First-principles data

## monoclinic hafnium dioxide in P2₁/c, No. 14, Li–Sn complex (Liᵢ–Sn_Hf), charge 0, spin 1/2, about C1 symmetry, nucleus: O with 3 Hf at 2.11 to 2.24 Å and 1 Sn at 2.20 Å, 2.2 Å from the atom with the most spin
r²SCAN on HSE06 geometries results
remark: this charge is never the stable one
quadrupole coupling eQVzz/h of ¹⁷O: -1.80 MHz
net spin on the atom (in its Voronoi cell): 0.059 electrons

## theta-aluminium oxide, Si–Ga complex (Si_Al–Ga_Al), charge 0, spin 1/2, on the Al site with 4 O at a mean 1.77 Å and the Al site with 4 O at a mean 1.77 Å, about C1 symmetry, nucleus: O with 1 Si at 1.68 Å and 2 Al at 1.90 to 1.95 Å, 1.68 Å from the atom with the most spin
r²SCAN on HSE06 geometries results
remark: this charge is never the stable one; the sign means little, as η is near 1
quadrupole coupling eQVzz/h of ¹⁷O: 3.79 MHz